DFT results

Crystal & Symmetry & Case & Theory & Remark & Surface energy [J/m²] \\
\hline
Heusler NbCo$_2$Al & No. 225 & (110) surface, 8.3 Å thick film & SOGGA & doubtful: it includes the strain energy of another functional's geometry & 2.49 \\
Zr$_5$Fe$_4$Co & No. 123 & (110) surface, 6.6 Å thick film & MACE-MPA-0 (machine-learned potential) & - & 1.82 \\
Si$_3$CGe$_2$ & No. 156 & (11$\bar{2}$0) surface, 5.5 Å thick film & r2SCAN & - & 0.91 \\
Hf3CoGe2 & Pnma & (001) surface, 5.1 Å film & PET-OMat-S (machine-learned potential) & - & 1.58 \\
MgZn$_6$Ga$_2$ & No. 71 & (010) surface, 14.9 Å thick film & PBEsol & - & 0.99 \\
HfNi$_2$As$_2$ & No. 164 & (11$\bar{2}$0) surface, 3.9 Å thick film & HSE06 & doubtful: it includes the strain energy of another functional's geometry & 1.14 \\
CoAu$_3$Al$_6$ & No. 156 & (11$\bar{2}$0) surface, 4.2 Å thick film & r2SCAN & - & 1.22 \\
ScNbSi & No. 129 & (100) surface, 9.6 Å thick film & PET-OMat-S (machine-learned potential) & - & 1.86 \\
HfNbAg & No. 129 & (100) surface, 8.5 Å thick film & GAM & - & 2.12 \\
YBO2Se & Cmc21 & (100) surface, 11.2 Å film & vdW-DF & doubtful: it includes the strain energy of another functional's geometry & 0.47 \\
Rb$_2$MgHF$_3$ & No. 71 & (100) surface, 6.1 Å thick film & LDA & doubtful: it includes the strain energy of another functional's geometry & 0.49 \\
InGa3AsSb3 & R3m & (11-20) surface, 10.8 Å film & SOGGA & doubtful: it includes the strain energy of another functional's geometry & 0.48 \\
Mo$_2$Pd$_3$ & No. 139 & (001) surface, 9.9 Å thick film & MEAM (force field) & - & 1.46 \\
TaWMo4Al2 & R-3m & (11-20) surface, 8.9 Å film & EAM (force field) & - & 1.68 \\
Pt$_2$Ni$_8$Ga & No. 12 & (110) surface, 10.4 Å thick film & HISS & doubtful: it includes the strain energy of another functional's geometry & 1.46 \\
Sc$_2$TiAs$_3$ & No. 139 & (110) surface, 10.6 Å thick film & r2SCAN & - & 0.64 \\